Calculated properties

rVV10 gives C12H12N2Te2 [P-1] a theoretical minimum direct energy gap of 1.122 eV.